{"formula": "MgCu4Sn-type LaMgNi4", "case": "pair: La Mg", "xc": "PET-OMATPES scaled to r2SCAN, in a cluster expansion on structures that the potential relaxed and DFT didn't", "order–disorder temperature TOD from a cluster expansion fitted to ML-potential energies and scaled to DFT [K]": 960, "onset temperature of the fully disordered phase (DFT-scaled ML-potential cluster expansion) [K]": 1010, "antisite concentration at 1000 K from a DFT-scaled cluster expansion of a machine-learned potential [%]": 31.9, "E_ord (MLIP-CE, scaled to DFT) [meV per atom]": 20}